First-principles data

Pd6Au2CdAg3 intermetallic (I4mm) by TM => N(E) within ~0.4 eV of E_F 0.565 states/eV per atom
VMo2TaS8 (vanadium molybdenum tantalum sulfide) (Pmm2), shear strain of +3% between the [010] and [100] directions by rVV10 => N(E) within ~0.4 eV of E_F 0.546 states/eV per atom, E(ε) − E(0) 0.474 meV/atom, τ_shear 0.246 GPa